Calculated properties

formula  system  theory  remark  C_Q(⁷¹Ga) [MHz]
InGaZnO<sub>4</sub> with an amorphous structure  Ga atom (bonded to 4 O; 3.44 Å from the defect) at an O vacancy holding one H (charge +1; as H on metal; the missing O was bonded to 3 In and 1 Zn; nearest metals Zn at 1.9 Å, In at 2.0 Å, In at 2.4 Å, In at 2.4 Å and Ga at 3.5 Å)  HSE06 on r2SCAN geometries  such values missed their lab check; a learned potential made the glass  12.4